hexagonal lanthanum(III) oxide (P-3m1), N_O–Si_La, charge -1, spin 1/2, on the O site with 4 La at a mean 2.39 Å, about C1 symmetry, nucleus: La with 7 O at 2.33 to 2.85 Å, 3.76 Å from the atom with the most spin by r2SCAN on HSE06 geometries (remark: this charge is never the stable one; the cell is far too small for this state) => Voronoi atomic spin population ρ 0.115 electrons